gas-phase reaction SiI3CH2CHCH2 → SiI2CH2CHCH2 + I by ωB97M(2)//PBE0-D3(BJ) (remark: not checked against measurements) -> reaction enthalpy at 298 K 298.7 kJ/mol
gas-phase reaction Hf(CH3O)3Cp + SiH3OH → Hf(OSiH3)(CH3O)3 + CpH, second reactant: a molecular model of a lone silanol, in its smallest model; surface modeled: silica by PW6B95-D3(BJ)//ωB97X-D3(BJ) (remark: not checked against measurements) -> reaction enthalpy at 298 K -12.1 kJ/mol
gas-phase reaction Hf(NEt2)4 → HfH(NEt2)3 + EtN=CHMe by ωB97M-V//PBE0-D3(BJ) (remark: not checked against measurements) -> reaction enthalpy at 298 K 162.2 kJ/mol, Gibbs energy of reaction at 298 K and 1 bar 104 kJ/mol, Gibbs energy of reaction at 500 K and 1 bar 62 kJ/mol, Gibbs energy of reaction at 700 K and 1 bar 19 kJ/mol
gas-phase reaction Zn(C2H5)I → Zn(C2H5) + I by ωB97M(2)//PBE0-D3(BJ) (remark: not checked against measurements) -> reaction enthalpy at 298 K 338.1 kJ/mol
gas-phase reaction SiI3N(CH3)2 → SiI2N(CH3)2 + I by optB88-vdW//PBE0-D3(BJ) -> reaction enthalpy at 298 K 259.1 kJ/mol
gas-phase reaction HfCl4 + Si(OH)(NH2)3 → Hf(OSi(NH2)3)Cl3 + HCl, second reactant: a molecular model of a silanol on nitride; surface modeled: silicon nitride by PBE0-D3(BJ)//ωB97X-D3(BJ) (remark: not checked against measurements; the new group bends back onto the metal, which a surface may not allow) -> reaction enthalpy at 298 K -43.3 kJ/mol
the gas-phase silylation AlCl3 + SiH4 → Al(SiH3)Cl2 + HCl by PW6B95-D3(BJ)//ωB97X-D3(BJ) (remark: not checked against measurements) -> reaction enthalpy at 298 K 137.2 kJ/mol
homogeneous gas-phase protolytic reaction between HfF4 and HCOOH producing Hf(HCOO)F3 and HF by ωB97M-V//ωB97X-D3(BJ) (remark: this method missed its lab check on transition metals' reaction enthalpies) -> reaction enthalpy at 298 K 9.1 kJ/mol, Gibbs energy of reaction at 100 °C and 1 bar 13.3 kJ/mol, Gibbs energy of reaction at 200 °C and 1 bar 14.7 kJ/mol, Gibbs energy of reaction at 300 °C and 1 bar 16.0 kJ/mol, Gibbs energy of reaction at 400 °C and 1 bar 17.3 kJ/mol
gas-phase reaction MoCp(allyl)(CO)2 + NH3 → Mo(allyl)(NH2)(CO)2 + CpH by ωB97M(2)//PBE0-D3(BJ) (remark: not checked against measurements) -> reaction enthalpy at 298 K 228.9 kJ/mol
the gas-phase ligand exchange MoOF4 + AlCl3 → MoOClF3 + AlCl2F by CCSD(T)//ωB97X-D3(BJ) (remark: not checked against measurements) -> reaction enthalpy at 298 K -11.5 kJ/mol
gas-phase reaction Ir(allyl)(cod) + NH3 → Ir(NH2)(cod) + propene, cod: 1,5-cyclooctadiene by r2SCAN-D4//PBE0-D3(BJ) (remark: not checked against measurements; a species has a lower, rearranged form) -> reaction enthalpy at 298 K 107.8 kJ/mol
gas-phase reaction Al(CH3CH2CH2CH2)(CH3)2 → Al(C2H5)(CH3)2 + C2H4 by r2SCAN-D4//PBE0-D3(BJ) (remark: not checked against measurements) -> reaction enthalpy at 298 K 109.5 kJ/mol
MoBr4 + AlH3 → MoHBr3 + AlH2Br (gas-phase ligand exchange) by ωB97M-V//ωB97X-D3(BJ) (remark: not checked against measurements) -> reaction enthalpy at 298 K -51.5 kJ/mol, Gibbs energy of reaction at 100 °C and 1 bar -64.6 kJ/mol, Gibbs energy of reaction at 200 °C and 1 bar -68.8 kJ/mol, Gibbs energy of reaction at 300 °C and 1 bar -73.2 kJ/mol, Gibbs energy of reaction at 400 °C and 1 bar -77.7 kJ/mol
the gas-phase reaction IrI3 → IrI2 + I by rev-vdW-DF2//PBE0-D3(BJ) (remark: not checked against measurements; a ground state's spin is unsure; spin-orbit coupling is treated only roughly) -> reaction enthalpy at 298 K 205.8 kJ/mol
gas-phase reaction HfCpCl3 + C6H5OH → Hf(OC6H5)Cl3 + CpH, second reactant: a molecular model of a phenolic hydroxyl; surface modeled: an oxidised carbon mask, or a resist by r2SCAN-D4//ωB97X-D3(BJ) (remark: not checked against measurements) -> reaction enthalpy at 298 K 14.8 kJ/mol
addition MoO2Br2(g) + CH3OH(g) → MoO(CH3O)(OH)Br2(g) by r2SCAN-D4//ωB97X-D3(BJ) (remark: not checked against measurements) -> reaction enthalpy at 298 K -42.7 kJ/mol